Computed values

crystal & case & theory & remark & potential energy (relative to the slab at rest and the projectile far away) [eV] \\
\hline
amorphous SiO$_2$ grafted with 4.1 Si-CH$_3$ per nm² & one impact of a neutral 25 eV Xe atom, incident along the normal, aimed at a point 0.1 Å from the highest Si atom, on a line that passes 1.28 Å from H 1.7 Å above the top and 1.40 Å from C 0.8 Å above the top, slab at 0 K, at the moment of the greatest force on the projectile & RPBE on r2SCAN geometries & not checked against measurements; one trajectory, not a mean; a learned potential made the glass & 10.92 \\